DFT results

compound	symmetry	method	volumetric mass density [g cm⁻³]	average nearest-neighbor distance ⟨dNN⟩ [Å]	a-axis length [Å]	cell length b [Å]	lattice parameter c [Å]	average of the 4 shortest interatomic distances from the Ir site [Å]
SrMnIrAs2	F222	DFT (PBEsol)	8.398	2.595	5.585	5.592	12.27	2.433